Calculated properties

crystal	symmetry	functional	mean atomic volume [Å^3/atom]
Rb2NaCe3S6	C2/m	DFT (r2SCAN)	28.8